diffusion of the pair of substitutional Cl and a vacancy on N sites along the (11-22) twin boundary in WC-type TaN by r2SCAN meta-GGA (remark: not checked against measurements; not relaxed in its magnetic state) -> ΔE_seg (reference: same defect in bulk TaN, negative = segregation favored) -5.20 eV